First-principles data

monoclinic Mg$_{6}$AuIn$_{3}$ (P2$_{1}$/m, No. 11) by r²SCAN => orbital-resolved DOS at E$_{F}$ for Au 5d (eV⁻¹ per Au atom) 0.045, orbital-resolved DOS at E$_{F}$ for In 5s (eV⁻¹ per In atom) 0.094, orbital-resolved DOS at E$_{F}$ for In 5p (eV⁻¹ per In atom) 0.42